Computed values

## gas-phase protolysis NiCp2 + CH3C(O)OH → Ni(CH3C(O)O)Cp + CpH
ωB97X-D3(BJ) results
Ni-C distance (reacting bond in the first reactant): 2.19 Å
Ni-C Mayer bond order (reacting bond in the first reactant): 1.87
Hirshfeld charge on the Ni in the first reactant: 0.23 e
H-O distance (reacting bond in the second reactant): 0.97 Å
H-O Mayer bond order (reacting bond in the second reactant): 0.95

## sapphire (Al$_{2}$O$_{3}$), Cr$_{\mathrm{Al}}$, charge -2, spin 5/2, about C3 symmetry, nucleus: Al with 6 O at 1.78 to 2.02 Å, 3.01 Å from the atom with the most spin, mean of 3 alike
PBEsol on HSE06 geometries results
remark: the isotropic part lacks core polarization
isotropic ²⁷Al hyperfine coupling a: 1.48 MHz
axial ²⁷Al hyperfine coupling b (A∥ = a + 2b): 0.68 MHz

## a-In–Ga–Zn–O with cation ratio In:Ga:Zn = 1:1:4, O atom (bonded to 2 In and 2 Zn; 3.01 Å from the defect) at an O vacancy (charge 0; the missing O was bonded to 1 In, 1 Ga and 2 Zn; nearest metals Ga at 1.6 Å, Zn at 1.7 Å, In at 2.1 Å, Zn at 2.6 Å and Ga at 3.3 Å)
LAK on r2SCAN geometries results
remark: such values missed their lab check; a learned potential made the glass
quadrupole coupling C_Q of ¹⁷O: -2.10 MHz

## Co (P6$_{3}$/mmc), substrate-free layer, 1.19 nm thick, parallel to the (0001) plane, 6 atomic layers, with 9.6 F atoms/nm² adsorbed in an ordered layer on the top face, 300 K, current along [1-100]
RPBE on rescaled PBEsol geometries results
remark: not checked against measurements
ballistic conductance per width: 15.0 G₀/nm
ballistic conductance per cross-sectional area: 0.953 ×10¹⁵ S/m²
ratio to the bulk's ballistic conductance per area: 0.920
ratio to the bulk's conductivity (at the same constant relaxation time): 0.883
share of the ballistic conductance in the majority spin channel: 44 %

## α-cristobalite SiO$_{2}$(101) slab terminated by 4.9 single Si–OH groups per nm² of surface, etch step (*CH2)SiF(CH3)2 + H2O(g) → *CH3 + SiF(CH3)2(OH)(g) (H2O breaking the last Si-C back bond), 1.63 nm² cell
HSE06-D3(BJ)//r2SCAN+rVV10 with a ωB97M-V cluster correction results
remark: r2SCAN+rVV10 missed its lab check on barriers
activation barrier (from the adsorbed state): 2.37 eV
transition-state energy (relative to the separated reactants): 1.75 eV
reverse barrier (from the adsorbed products): 2.95 eV

## Si, As$_{\mathrm{Si}}$–Se$_{\mathrm{Si}}$, charge 0, spin 1/2, about C3v symmetry, nucleus: Si with 4 Si at 2.36 Å, 5.81 Å from the atom with the most spin, mean of 6 alike
r2SCAN on HSE06 geometries results
remark: probably depends on the cell's size
net spin on the atom (in its Voronoi cell): 0.008 electrons

## gas-phase oxidative addition Rh(EtCp)(CO) + GeH4 → RhH(EtCp)(GeH3)(CO)
ωB97X-D3(BJ) results
reaction entropy at 298 K and 1 bar: -160.4 J/(mol K)
zero-point contribution to the reaction enthalpy: 11.6 kJ/mol

## protonolysis reaction InCl$_{3}$(g) + CH$_{3}$SH(g) → In(CH$_{3}$S)Cl$_{2}$(g) + HCl(g)
PBE0-D3(BJ)//ωB97X-D3(BJ) results
reaction enthalpy at 298 K: 14.8 kJ/mol

## one adsorbed manganese atom at a step with a triangular microfacet (B type) on the (111) surface of platinum
transition-state theory on r2SCAN+rVV10 with PBEsol's prefactor results
remark: this method missed its lab check on barriers; the slab's magnetism may be an artefact
rate per path of hopping along the step's foot (25 °C): 1.3e+07 s⁻¹
rate per path of hopping along the step's foot (100 °C): 1.5e+08 s⁻¹
rate per path of hopping along the step's foot (250 °C): 2.3e+09 s⁻¹
rate per path of hopping along the step's foot (400 °C): 1.1e+10 s⁻¹

## amorphous gallium zinc oxide with an atomic Ga:Zn ratio of 1:5, O atom (bonded to 1 Ga and 2 Zn at 1.81 to 1.92 Å) (the higher in coupling of 2 such), defect-free, quenched sample 6
r2SCAN with semicore states results
remark: such values missed their lab check; a learned potential made the glass
quadrupole coupling C_Q of ¹⁷O: 4.29 MHz

## polar orthorhombic HfO$_{2}$ (Pca2$_{1}$), Mg$_{\mathrm{Hf}}$–H$_{\mathrm{i}}$, charge -1, C1 symmetry, local vibrational mode: the highest of 2, mainly a stretch of O-H
r²SCAN results
anharmonic fundamental wavenumber (along this mode alone): 3478 cm-1
anharmonic first-overtone wavenumber: 6782 cm-1
anharmonic fundamental wavenumber (with D in place of H): 2562 cm-1
anharmonic H/D wavenumber ratio: 1.357
anharmonic change of the wavenumber (from the harmonic one): -4.6 %

## monoclinic Ga$_{2}$O$_{3}$, In$_{\mathrm{Ga}}$–Mg$_{\mathrm{Ga}}$, charge +1, spin 1, on the Ga site with 6 O at a mean 2.00 Å and the Ga site with 6 O at a mean 2.00 Å, about C1 symmetry, nucleus: Ga with 4 O at 1.81 to 1.91 Å, 3.65 Å from the atom with the most spin
DD-PBE0 on HSE06 geometries results
remark: the isotropic part lacks core polarization
isotropic ⁶⁹Ga hyperfine coupling a: -39.5 MHz
axial ⁶⁹Ga hyperfine coupling b (A∥ = a + 2b): 1.11 MHz

## an antiparallel bilayer of CdI2-type ZnBr2 on PtSe2 in AbC AcB stacking, sites lettered from the bottom, anions in capitals, strained to a common lattice
rev-vdW-DF2 results
remark: not checked against measurements
valence band maximum relative to the vacuum above: -5.657 eV
conduction band minimum relative to the vacuum above: -4.314 eV

## product complex of the gas-phase reaction Hf(N(CH3)2)3Cp + SiH(NH2)3 → HfH(N(CH3)2)3 + Si(NH2)3(cyclo[CHCHCHCHCH]), singlet; second reactant: a molecular model of a hydride on nitride; surface modeled: silicon nitride
PW6B95-D3(BJ)//ωB97X-D3(BJ) results
remark: not checked against measurements
enthalpy at 298 K relative to the separated reactants: 68.3 kJ/mol

## SiCl$_{4}$/SiCl-covered δ-Ni$_{2}$Si(100) (b < a < c, Ni-terminated, 3.8 SiCl/nm²), 1.05 nm² cell
rev-vdW-DF2 results
remark: this method missed its lab check on clean surfaces
adsorption energy (negative if bound): -1.00 eV
change in adsorption energy from the clean surface (positive if weaker): -0.05 eV

## addition reaction WO$_{2}$Cl$_{2}$ + HBr → WO(OH)BrCl$_{2}$ in the gas phase
ωB97X-D3(BJ) results
H-Br distance (broken bond, in the product): 3.11 Å
H-Br Mayer bond order (broken bond, in the product): 0.00
W-Br distance (new bond in the product): 2.46 Å
W-Br Mayer bond order (new bond in the product): 1.00
H-O distance (new bond in the product): 0.96 Å
H-O Mayer bond order (new bond in the product): 0.93

## N in-diffusion at the Si/Ti-terminated C54-TiSi$_{2}$(131) surface, axes a < b < c, 1.4 N atoms/nm², from its most stable site on the surface to that up to 2.15 Å deep
BEEF-vdW on rescaled rev-vdW-DF2 geometries results
remark: not checked against measurements
overall barrier (without zero-point energy): 1.48 eV

## NiSi (Pnma), substrate-free layer, 1.11 nm thick, parallel to the (001) plane, 16 atomic layers, both faces Si-terminated and cut 0.59 Å above the next Ni layer, with 5.9 F atoms/nm² adsorbed in an ordered layer on the top face
r²SCAN results
remark: this method missed its lab check on elements' work functions
work function (mean of the top and bottom faces): 5.11 eV

## InAlP$_{2}$ (P-4m2) with 6.25% C substitution for P (1.4×10²¹ cm⁻³), ordered alloy, periodic array of neutral dopants, at the undoped r2SCAN lattice, no spin-orbit coupling
HSE06 on r2SCAN geometries results
remark: not checked against measurements
Fermi level below the valence band edge: 0.309 eV
Fermi level below the conduction band edge: 2.514 eV

## gas-phase dissociation TiCl2(NMe2)2⁺ → TiCl2(NMe2) + NMe2⁺ (rearranged)
ωB97M-V//ωB97X-D3(BJ) results
remark: not checked against measurements
dissociation energy at 0 K: 0.81 eV

## amorphous indium gallium oxide with an atomic In:Ga ratio of 2:1, O atom (bonded to 4 In at 2.17 to 2.22 Å), defect-free, quenched sample 5
LAK on r2SCAN geometries results
remark: such values missed their lab check; a learned potential made the glass; the sign means little, as η is near 1
quadrupole coupling C_Q of ¹⁷O: 1.12 MHz

## elementary step MoF$_{5}$* + Al* ⟶ MoF$_{4}$* + AlF* on Al-precovered Mo(110) at 14.3 Al per nm², 1.12 nm² cell
harmonic transition-state theory on RPBE//rev-vdW-DF2 results
remark: an adsorbed state may be short-lived; it may split as it lands; may be too fast, as any rise to the separated fragments isn't counted
log10 of the forward rate constant in s⁻¹ (200 °C, per site at unit coverages): 8.3
log10 of the forward rate constant in s⁻¹ (300 °C, per site at unit coverages): 9.2
log10 of the forward rate constant in s⁻¹ (400 °C, per site at unit coverages): 9.8

## GaF$_{3}$(01$\bar{1}$2) surface with one added formula unit of GaF$_{3}$, added Ga atom (originally bonded to 6 F) carrying 3 Br (the surface has 3 F fewer), 2.01 nm² cell
r2SCAN+rVV10 results
Bader charge of the Ga atom: 1.70 e
total Bader charge of the ligands: -1.30 e
outward displacement of the Ga atom: 0.44 Å
length of the Ga atom's shortest bond to the surface: 1.90 Å
number of the Ga atom's remaining bonds to the surface: 2

## cubic Sc$_{2}$O$_{3}$, F$_{\mathrm{O}}$–H$_{\mathrm{i}}$, charge 0, C1 symmetry, local vibrational mode: the 3rd highest of 3
PBEsol at r2SCAN's lattice results
harmonic wavenumber (80-site cell, one k-point): 908 cm-1